First-principles data

monoclinic CuSnTe₂ (space group P2/m, no. 10)
functional: r2SCAN+rVV10
ΔH_f: -0.12 eV/atom

monoclinic Cs₂LiVF₆ (space group C2/m, no. 12)
functional: r2SCAN+U
ΔH_f: -3.19 eV/atom

triclinic NaSc₃(H₂PO₃)₆(HPO₃)₂ (space group P1̄, no. 2)
functional: DFT (r2SCAN)
ΔH_f: -1.97 eV/atom

tetragonal CoNi₄Pt₃ (space group P4/mmm, no. 123)
functional: DFT (r2SCAN)
ΔH_f: -0.07 eV/atom

monoclinic Li₂MnSiO₄(CO₃) (space group P2₁/m, no. 11)
functional: r2SCAN+U
ΔH_f: -2.21 eV/atom

orthorhombic MgMnB₄ (space group Cmmm, no. 65)
functional: DFT (r2SCAN)
ΔH_f: -0.29 eV/atom

Rb2Sr2WO6 (space group C2/m)
functional: DFT (r2SCAN)
ΔH_f: -2.52 eV/atom

monoclinic Na₃Zn₂SbO₆ (space group C2/m, no. 12)
functional: DFT (r2SCAN)
ΔH_f: -1.78 eV/atom

monoclinic IrPtSb₄ (space group P2₁/c, no. 14)
functional: DFT (r2SCAN)
ΔH_f: -0.42 eV/atom

tetragonal SrAg₂F₁₁ (space group I4/mcm, no. 140)
functional: DFT (r2SCAN)
ΔH_f: -1.58 eV/atom

orthorhombic tetrabromophosphonium tribromide (PBr₇) (space group Pnma, no. 62)
functional: r2SCAN+rVV10
ΔH_f: -0.27 eV/atom

triclinic C₁₈H₂₀ (space group P1̄, no. 2)
functional: r2SCAN+rVV10
ΔH_f: -0.06 eV/atom

monoclinic uranyl(VI) iodate (UO₂(IO₃)₂) (space group P2₁/c, no. 14)
functional: DFT (r2SCAN)
ΔH_f: -1.37 eV/atom
experimental value: UO2(IO3)2 (phase not stated): formation enthalpy -1461.3 kJ/mol (298.15 K)

WMoSeS3 (space group P-6m2)
functional: r2SCAN+rVV10
ΔH_f: -0.89 eV/atom

tetragonal Ba₂ErCu₃O₆ (space group P4/mmm, no. 123)
functional: r2SCAN+U
ΔH_f: -2.21 eV/atom

monoclinic Fe₃Pt₅ (space group C2/c, no. 15)
functional: DFT (r2SCAN)
ΔH_f: -0.28 eV/atom

KLi3O2 (space group P21/c)
functional: DFT (r2SCAN)
ΔH_f: -1.73 eV/atom

La2Ni2GaAl (space group Pm)
functional: DFT (r2SCAN)
ΔH_f: -0.53 eV/atom

monoclinic Ca₄Pd₂Ga₃ (space group C2/m, no. 12)
functional: DFT (r2SCAN)
ΔH_f: -0.59 eV/atom

SrPd2Sn (space group R-3m)
functional: DFT (r2SCAN)
ΔH_f: -0.73 eV/atom

Cs5SbSe4Cl2 (space group Amm2)
functional: r2SCAN+rVV10
ΔH_f: -1.43 eV/atom

monoclinic Zr₂Mn₃Ge (space group C2/m, no. 12)
functional: DFT (r2SCAN)
ΔH_f: -0.34 eV/atom

orthorhombic Nb₃Co₃Ir₂ (space group Pmmm, no. 47)
functional: DFT (r2SCAN)
ΔH_f: -0.26 eV/atom

CrFe2Rh2 (space group C2/c)
functional: DFT (r2SCAN)
ΔH_f: -0.08 eV/atom